DFT results

Calculations on ordered Al0.25In0.5Ga0.25N (space group Cm, #8) (+1.5% shear strain between [010] and [100]) with TPSS yield a mean electron mass of 0.09 m_e.
Calculations on CuAu-ordered Al0.5In0.5As with PBEsol+D3 yield a mean electron mass of 0.06 m_e.
Experimentally, InS (orthorhombic, Pnnm) has an electron mass of 0.4 m_e. Calculations on InS (space group C2/m, #12) with r2SCAN+rVV10 yield a mean electron mass of 0.31 m_e.
Calculations on Li7AgO4 (space group P-43m, #215) with rSCAN yield a mean electron mass of 0.56 m_e.
Calculations on MgCd2Se3 (space group P2_1, #4) with vdW-DF yield a mean electron mass of 0.13 m_e.
With LDA, we obtain for GaBNAs (space group P-6m2) a mean electron mass of 0.17 m_e.
With PBE+D3, we obtain for KAu3S2 (space group C2/m) a mean electron mass of 0.38 m_e.
With PBEsol, we obtain for ordered HfSnSe0.5S3.5 (space group P1, #1) (+0.5% biaxial strain in the (001) plane) (remark: doubtful: the gap is so narrow that the bands may be inverted) a mean electron mass of 0.47 m_e.